Formula & Case & Functional & Remark & Energy relative to the polar form [meV per 5-atom cell] \\
\hline
α-phase In2Se3 monolayer & at -2% biaxial strain, in a form that is polar, but stacked as AbBaC, on the polar form's lattice & r²SCAN & not checked against measurements & 9.11 \\
2D Ga2Se3 monolayer of the α-In2Se3 structure type & at -1% biaxial strain, in a form with sixfold metals and the middle anion centred (AbCaB), on the polar form's lattice & r²SCAN & not checked against measurements & 472.99 \\
2D In2S3 monolayer of the α-In2Se3 structure type & at +1% biaxial strain, in a form that is polar, but stacked as AbBaC, on the polar form's lattice & r2SCAN+rVV10 & not checked against measurements & 4.21 \\
2D Ga2S3 monolayer of the α-In2Se3 structure type & in a form with sixfold metals and the middle anion centred (AbCaB), on its own relaxed lattice & r²SCAN & not checked against measurements & 442.23 \\